| formula | case | method | remark | reactive adsorption energy from the gas (negative if exothermic) [eV] |
|---|---|---|---|---|
| hexafluorobutadiene adsorbed on hydroxylated wurtzite ZnO(10-10), with 3.0 terminal OH, 3.0 bridging OH and 3.0 H2O per nm² | coverage 0.75 per nm², reacted: C4HOF6 (with OH from the surface, on Zn) | RPBE-D3//r²SCAN+rVV10 | not checked against measurements; other products may be lower | -0.74 |
| SbBr3 adsorbed on bare Cu(111) | coverage 1.14 per nm², reacted: split into Sb (on Cu) and 3 × Br (on Cu), 3 Br-Sb bonds opened | rev-vdW-DF2 | the same calculation in r2SCAN+rVV10 missed its lab check; other products may be lower | -3.54 |
| SF4 adsorbed on the Ru(0001)(2×2)-O surface with O in hcp hollows at 1/4 ML | coverage 0.99 per nm², reacted: split into SF3 (on Ru) and F (on Ru), 1 S-F bond opened | rev-vdW-DF2 | not checked against measurements; other products may be lower | -1.46 |
| HfI4 adsorbed on bare α-Al2O3(0001) | coverage 0.73 per nm², reacted: split into HfI3 (on Al and O) and I (on Al), 1 Hf-I bond opened | HSE06-D3//r²SCAN+rVV10 | not checked against measurements; other products may be lower | -5.88 |
| WF6 adsorbate on a clean bixbyite In2O3(111) slab | coverage 0.56 per nm², reacted: split into WF5 (on In and O) and F (on In), 1 W-F bond opened | r²SCAN+rVV10 | not checked against measurements; other products may be lower | -3.32 |
| SiH2(NEt2)2 adsorbed on Mo(110), with half a layer of O in threefold hollows (2×1) | coverage 0.55 per nm², reacted: split into SiC8H21N2 (on O) and H (on Mo), 1 Si-H bond opened | r²SCAN+rVV10 | not checked against measurements; other products may be lower | -2.46 |
| ZnEt2 adsorbed on Si0.5Ge0.5(100), with OH on each dimer's Si and H on its Ge, on alternate sides of the row | coverage 0.82 per nm², reacted: split into ZnC2H5 (on Ge and O) and C2H5 (on Si), 1 Zn-C bond opened | rev-vdW-DF2//r²SCAN+rVV10 | not checked against measurements; one random arrangement of the alloy; other products may be lower | -1.15 |
| SOCl2/TiN(100), clean surface | coverage 0.86 per nm², reacted: split into SO (on Ti) and 2 × Cl (on Ti), 2 S-Cl bonds opened | vdW-DF2 | the same calculation in r2SCAN+rVV10 missed its lab check; other products may be lower | -6.06 |